CSi<sub>7</sub> [#38], shear strain of +3.38% between the [100] and [001] directions by MACE-MPA-0 (machine-learned potential) (remark: without LO-TO splitting) → top zone-centre optical mode 509 cm⁻¹